Computed values

With r2SCAN+rVV10, we obtain for LuZr2N (R3m) a net magnetic moment μ of 0.0 μB per atom.
With PBE, we obtain for ThRuGa₂ (Cmcm, #63) a net magnetic moment μ of 0.0 μB per atom.
With PBE, we obtain for BaAu₄ (Cmcm, #63) a net magnetic moment μ of 0.0 μB per atom.
With r2SCAN, we obtain for LuZnF₅ (Cm, #8) a net magnetic moment μ of 0.0 μB per atom.
With r2SCAN, we obtain for ScAgBe4 (P-6m2) a net magnetic moment μ of 0.0 μB per atom.
Calculations on BiPaO₄ (Pmmn, #59) with BEEF-vdW yield a net magnetic moment μ of 0.0 μB per atom.
Calculations on Cu₂Be (I4/mmm, #139) with r2SCAN yield a net magnetic moment μ of 0.0 μB per atom.
Calculations on BiSbSeS₂ (P3m1, #156) with r2SCAN+D4 yield a net magnetic moment μ of 0.0 μB per atom.